Calculated properties

RPBE//rev-vdW-DF2 run on CH3CH2I(a) → CH2CH2I(a) + H(a) on Ru(0001) precovered with 1.3 1,5-COD/nm², 1.59 nm² cell, cod: 1,5-cyclooctadiene (remark: any barrier to entering the layer is left out; the saddle is mainly another motion than the bond's breaking; a reactant or product has no intact minimum; further bonds break past the saddle) finished: saddle-point energy with respect to the gaseous reactant = -0.04 eV
optB88-vdW//rev-vdW-DF2 run on reaction Mo(N(CH3)2)4* → Mo(N(CH3)2)3* + N(CH3)2* on Mo(110) precovered with 5.7 CH3 per nm², slab cell with a surface area of 1.75 nm² (remark: the same calculation in rev-vdW-DF2 missed its lab check on clean surfaces' barriers; any barrier to entering the layer is left out) finished: saddle-point energy with respect to the gaseous reactant = -0.38 eV
r2SCAN+rVV10//rev-vdW-DF2 run on the reaction BH2OC(CH3)(CHC(CH3)(O))* → acac* + BH2* on Ir(100), acac: acetylacetonate (remark: the same calculation in rev-vdW-DF2 missed its lab check; the barrier may be far too high, as the path may not begin at the reactant's lowest pose; a reactant or product has no intact minimum; further bonds break past the saddle) finished: saddle-point energy with respect to the gaseous reactant = -1.53 eV
rev-vdW-DF2 run on reaction Al(CH3CH(CH2)CH3)3* → Al(CH3CH(CH2)CH3)2* + CH3CH(CH2)CH3* on Al/Ni-terminated NiAl(110) precovered with 1.2 iPr-amd per nm², 1.64 nm² cell, iPr-amd: N,N'-diisopropylacetamidinate (remark: this method missed its lab check on clean surfaces' barriers; getting through the layer probably has a higher barrier) finished: saddle-point energy with respect to the gaseous reactant = -0.24 eV
rev-vdW-DF2 run on the reaction CH3OH* → CH2OH* + H* on Rh(111) precovered with 2.5 Me-amd per nm², 1.57 nm² cell, Me-amd: N,N'-dimethylacetamidinate (remark: this method missed its lab check on clean surfaces' barriers; any barrier to entering the layer is left out) finished: saddle-point energy with respect to the gaseous reactant = 0.08 eV
optB88-vdW//rev-vdW-DF2 run on reaction MoH2Cp2* → MoHCp2* + H* on Si-terminated tetragonal MoSi2(112) precovered with 6.1 Cl per nm², slab cell with a surface area of 1.65 nm² (remark: the same calculation in rev-vdW-DF2 missed its lab check on clean surfaces' barriers; the surface itself rearranges; the layer rearranges into a higher form than its reference, and a lower one may exist; the search may have missed a lower arrangement of the layer; may include a further rebuilding of the surface; getting through the layer probably has a higher barrier) finished: saddle-point energy with respect to the gaseous reactant = -0.56 eV